LAK gives ZrSrO₃ (space group Pm3̄m) (keeping the SrTiO₃ lattice) (remark: doubtful) a hole conductivity effective mass (directional harmonic mean) of 0.569 m_e.

GLLB-SC gives NaBiO3 (space group R-3) (on the lattice of NaNbO3) (remark: doubtful) a hole conductivity effective mass (directional harmonic mean) of 3.264 m_e.

GGA-PBEsol gives B₆N₅P (space group R3) a hole conductivity effective mass (directional harmonic mean) of 1.214 m_e, a VRH shear modulus G of 295.8 GPa, a Young's modulus (Voigt–Reuss–Hill average) of 676.7 GPa, an elastic tensor component C11 of 754.2 GPa and an elastic tensor component C12 of 131.4 GPa.

TASK predicts that TiCs₂Cl₆ (space group Fm3̄m) (remark: doubtful) has a hole conductivity effective mass (directional harmonic mean) of 2.269 m_e.

r²SCAN+rVV10 gives GeSn₃S₃Se₅ (space group P3m1) a hole conductivity effective mass (directional harmonic mean) of 0.719 m_e.

GGA-PBEsol predicts that Ge₂SnSiO₈ (space group Immm) (ε_biax = -2.4% in the (010) plane) has a hole conductivity effective mass (directional harmonic mean) of 1.291 m_e, a total energy per atom referenced to zero strain of 23.56 meV atom⁻¹ and a half-trace of the in-plane stress tensor (compression negative) of -16.44 GPa.

r²SCAN gives Si₂CGe (space group I4̄2d) (ε_biax = -1% in the (001) plane) a hole conductivity effective mass (directional harmonic mean) of 0.847 m_e, a total energy per atom referenced to zero strain of 2.511 meV atom⁻¹ and a half-trace of the in-plane stress tensor (compression negative) of -2.681 GPa.

rSCAN gives TiZrMg₂O₆ (space group P4/mmm) (remark: doubtful) a hole conductivity effective mass (directional harmonic mean) of 1.599 m_e.

GGA-PBEsol gives Cs2CdZnO3 (space group Pc) (+2% biaxial strain in the (100) plane) a hole conductivity effective mass (directional harmonic mean) of 1.765 m_e, a total energy per atom referenced to zero strain of 4.207 meV atom⁻¹ and a half-trace of the in-plane stress tensor (compression negative) of 1.989 GPa.

GGA-PBE gives a 2D slab of MoWS₄ (remark: doubtful) a hole conductivity effective mass (directional harmonic mean) of 0.485 m_e.

RPBE gives Sn2PtS6 (space group P-3m1) (remark: doubtful) a hole conductivity effective mass (directional harmonic mean) of 1.644 m_e.

GLLB-SC predicts that ZrSiC₂ (space group P6₃mc) has a hole conductivity effective mass (directional harmonic mean) of 0.942 m_e.